DFT results

| Crystal | System | Theory | Remark | Mean F-Ge ICOHP for added F bonded to 1 Ge [eV] | Mean F-Ge bond order (ICOBI) for added F bonded to 1 Ge |
|---|---|---|---|---|---|
| (2×1)-reconstructed Ge(100) carrying one H on every dimer atom and 0.8 adsorbed HF/nm² | simulation cell with a 1.28 nm² cross-section parallel to the surface | r2SCAN+rVV10 | a rebuilt layer, which a real surface needn't reach; from a provisional projection | -6.66 | 0.65 |